compound & space group & case & method & remark & result \\
\hline
Ba-Pd-Au-Ga compound Ba2PdAu3Ga4 & P-4m2 & neutral Pd_Ga defect (site 1 of 3), 30-atom cell & DFT-PBEsol & - & mean density of states in a window of roughly ±0.4 eV centred on EF 0.518 states/eV per atom \\
manganese cobalt boride MnCoB2 & Pmc21 & neutral Vac_Mn defect, 32-atom cell, from the pure elements & BEEF-vdW & doubtful: it includes the strain energy of another functional's geometry & formation enthalpy 2.24 eV \\